{"formula": "YPd", "sg": "Cmcm", "xc": "LDA", "net moment [μB/atom]": 0.0}